First-principles data

With DFT-PBEsol, we obtain for a surface step running in the [011] direction on the (100) facet with aluminum termination of NiAl (nickel monoaluminide) (Pm-3m, #221) (unreconstructed, one layer high, from the vicinal (3 -1 1) surface with terraces 6.1 Å wide, third lowest-energy edge termination in PBEsol at midway chemical potentials, whose least coordinated atom is Al with 4 neighbours, with 1 more Al atom per period than the crystal and its terraces would have) (remark: such dipoles came out smaller than the few measured ones) a step dipole moment per repeat unit (positive when it reduces the work function) of -0.267 D.

Calculations on the type-B ledge (close-packed, with a triangular microfacet as its riser) on the (111)-oriented surface of Cu (copper) (Fm-3m, #225) (unreconstructed, one layer high, from the vicinal (331) surface with terraces 5.1 Å wide) with r2SCAN+rVV10 on rescaled PBEsol geometries (remark: such dipoles came out smaller than the few measured ones) yield a step dipole moment per repeat unit (positive when it reduces the work function) of 0.147 D.